Calculated properties

r²SCAN gives CaRuO4 [I4_1/amd] a highest spin magnetic moment among all atomic sites of 0.891 Bohr magnetons.
BEEF-vdW predicts that orthorhombic copper germanate (remark: not the ground state) has a highest spin magnetic moment among all atomic sites of 0.631 Bohr magnetons.